First-principles data

| formula | symmetry | system | method | remark | mean electron effective mass [electron masses] |
|---|---|---|---|---|---|
| Sr$_{3}$AsSb | #59 | - | DFT-HSE06 | - | 0.49 |
| BaBi$_{2}$B$_{2}$O$_{7}$ | #155 | - | DFT-r2SCAN | - | 0.60 |
| Hf$_{2}$ZrS$_{4}$Se$_{2}$ | #5 | sheet, 3 layers thick | DFT-r2SCAN | doubtful | 0.46 |
| InGa$_{2}$AlO$_{6}$ | #15 | - | vdW-DF2 | - | 0.27 |